Computed values

Compound, Symmetry, System, Theory, Result
Ti-Fe-Al compound Ti4FeAl5, P4/mmm, in the Mn4FeAl5 lattice, PBEsol, density of electronic states g(E) within roughly 0.2 eV on either side of the Fermi level 0.820 states/eV per atom
Pd2CuSn4, R-3m, +1% biaxial strain in the (11-20) plane, GAM, density of electronic states g(E) within roughly 0.2 eV on either side of the Fermi level 0.409 states/eV per atom; strain-induced change in total energy 0.726 meV atom⁻¹; mean in-plane normal stress in the tension-positive convention 0.549 GPa